First-principles data

* CsEuSiS4 in P212121: r2SCAN+rVV10 elastic constant (C44) 11.1 GPa, elastic constant (C55) 7.3 GPa, elastic constant (C66) 14.7 GPa